We ran ωB97M-V//ωB97X-D3(BJ) on the gas-phase dissociative electron attachment e⁻ + HfF(NMe2)2 → Hf(NMe2)2 + F⁻ (remark: not checked against measurements) and found that its thermochemical threshold energy at 0 K is 3.31 eV.

We ran r²SCAN on substitutional Mn on the Ta site in Ta2N [P-31m] and found that its Bader charge of Mn is 0.67 e, its magnetic moment of Mn is 3.58 μB, its relaxation volume is -1.8 Å³ and its shortest Mn-N distance is 2.19 Å.

When the gas-phase reaction Ir(EtCp)(cod) → Ir(cyclo[C(CH2)CHCHCHCH])(cod) + CH3 (cod: 1,5-cyclooctadiene) is calculated with PBE0-D3(BJ) (remark: not checked against measurements), the reaction enthalpy at 298 K is 327.0 kJ/mol and the reaction entropy at 298 K and 1 bar is 172 J/(mol K).

When the reaction SiMe2(nOct)(NMe2) → C12H28NSi* + H* (by C-H scission; SiMe2(nOct)(NMe2) = (dimethylamino)dimethyl(octyl)silane) on clean Ru(0001) (surface cell area 1.57 nm²) is calculated with RPBE//r²SCAN+rVV10 (remark: not checked against measurements), the reaction energy (from the separated reactants to the adsorbed products, with the surface annealed) is 0.76 eV.

We ran r²SCAN+rVV10 on a free-standing (100) slab of tetragonal (P42/nmc) ZrO2 with 8 cation layers (planes indexed using lattice constants 3.6, 3.6, 5.2 Å, after adsorption of 4 H2O on each face of the 37 Å² cell) (remark: not checked against measurements) and found that its mean Bader charge of H2O bound to no cations (at the surface) is 0.00 e.

When a pair made of substitutional F on the O site and substitutional C on the O site in m-HfO2 (charge 0, spin 1/2, on the O site with 4 Hf at a mean 2.20 Å and the O site with 3 Hf at a mean 2.08 Å, about C1 symmetry, nucleus: Hf with 5 O at 2.02 to 2.27 Å, 1 C at 2.19 Å and 1 F at 2.34 Å, 2.19 Å from the atom with the most spin) is calculated with HSE06 (remark: this charge is never the stable one), the net spin on the atom (in its Voronoi cell) is 0.028 electrons, the net s spin on the atom (in its PAW sphere) is 0.001 electrons, the net p spin on the atom (in its PAW sphere) is 0.002 electrons and the net d spin on the atom (in its PAW sphere) is 0.020 electrons.

When the reaction CoCl2(OH)(g) + e⁻ → CoCl2(g) + OH⁺(g) + 2e⁻ is calculated with B2GP-PLYP-D3(BJ)//ωB97X-D3(BJ) (remark: not checked against measurements), the thermochemical threshold energy at 0 K is 14.68 eV.

When an O atom (neighbours Ga at 1.86 Å (which has 4 O), Ga at 1.86 Å (3 O), In at 2.11 Å (5 O); 2.97 Å from the defect) at interstitial H (charge -1; as H on metal; nearest metals Ga at 1.5 Å and In at 3.3 Å) in low-density a-InGaZnO4 model with ρ = 4.75 g·cm⁻³ is calculated with r²SCAN (remark: not checked against measurements; a learned potential made the glass; usually not the lowest form at this charge; without the cell's charged background, about 0.2 eV higher per unit of positive charge; with the core hole its sign may differ), the initial-state O 1s binding-energy shift (relative to its element's mean in the defect-free film) is -0.12 eV and the initial-state O 1s binding-energy shift (relative to the same atom without the defect) is -0.54 eV.